Calculated properties

RaRuO4 [I41/amd, No. 141] was studied in r2SCAN meta-GGA, where its maximum atomic magnetic moment μ_max equals 0.79 μB, its spontaneous magnetization equals 0.00 T and its energy gain of the FM state over the most stable alternative spin configuration equals -17 meV per magnetic atom.
Within r2SCAN meta-GGA, Li4Mg2ZnNb2S9 [C2/m] is found to have a maximum atomic magnetic moment μ_max of 0.57 μB, a spontaneous magnetization of 0.00 T and an energy gain of the FM state over the most stable alternative spin configuration of -12.8 meV per magnetic atom.
FeRhPd6 [Fm-3m, No. 225] was studied in r2SCAN meta-GGA, where its maximum atomic magnetic moment μ_max equals 3.63 μB, its spontaneous magnetization equals 0.68 T, its absolute spin polarisation at the Fermi level equals 69 % and its energy gain of the FM state over the most stable alternative spin configuration equals 97 meV per magnetic atom.
Within r2SCAN meta-GGA, BaTiO [P-1, No. 2] (remark: the magnetic order is undecided) is found to have a maximum atomic magnetic moment μ_max of 0.11 μB, a spontaneous magnetization of 0.03 T and an absolute spin polarisation at the Fermi level of 20 %.
Mn3Ir4Ga [P-6m2, No. 187] was studied in r2SCAN meta-GGA, where its volume per atom equals 14.0 Å^3/atom.
The (100) surface of Y3Fe5O12 [Ia-3d] was studied in r²SCAN+U, where its surface formation energy equals 1.34 J/m^2.
Within HSE06 hybrid DFT, CaMgTe2 [P3m1, No. 156] is found to have a calculated minimum direct band gap of 2.50 eV.
Within r2SCAN meta-GGA, V2Mn3Ge [Immm, No. 71] is found to have a volume per atom of 13.7 Å^3/atom.
V2O5 [P21/c] was studied in HSE06 hybrid DFT, where its calculated bandgap energy equals 2.91 eV. As measured, V2O5 (Pmmn) has a band gap of 2.1 eV.
Within r²SCAN+rVV10, NbVSe2 [P63/mmc] is found to have a total magnetic moment per atom of 0.00 Bohr magnetons per atom.
Within r2SCAN meta-GGA, IrSbP [P21212, No. 18] is found to have a formation energy of -0.58 eV per atom.
Co4NiIr5 [P2/m, No. 10] was studied in r2SCAN meta-GGA, where its maximum atomic magnetic moment μ_max equals 2.07 μB, its spontaneous magnetization equals 0.92 T, its absolute spin polarisation at the Fermi level equals 17 % and its energy gain of the FM state over the most stable alternative spin configuration equals 12.3 meV per magnetic atom.
BaZnAs2O5 [P-1, No. 2] was studied in r2SCAN meta-GGA, where its volume per atom equals 16.7 Å^3/atom.
Within r2SCAN meta-GGA, Ru4As3 [Pnma] is found to have a ρ of 9.73 g/cc, an energy above the convex hull of competing phases of 137 meV per atom, an atomisation energy per atom of 4.98 eV per atom and an electronic density of states at the Fermi level N(E_F) of 0.85 per eV per atom.
BaCaGe [Pnma, No. 62] was studied in r2SCAN meta-GGA, where its formation energy equals -0.72 eV per atom.
Within AMSET (on r²SCAN's bands), CdGaAlSnP4 [I-4, No. 82] (light: lamp, lifetime: 1, gap: HSE06, bands: semilocal) is found to have an electron mobility μ_n in the solar cell of 721.1 cm² V⁻¹ s⁻¹ and a μ_h in the photovoltaic cell of 170.0 cm² V⁻¹ s⁻¹.